{"formula": "β-Si3N4", "sg": "P63/m", "case": "Pt on Si's site, charge -2, atom: Pt with 4 N at 1.92 to 2.34 Å and 1 Si at 2.42 Å, part of the defect", "xc": "HSE06 ΔSCF on r²SCAN geometries", "remark": "such values missed their lab check, which had only other elements; the ground state's spin is unsure", "Pt 4f binding energy minus that of platinum substituting for silicon in charge state 0 [eV]": -3.40}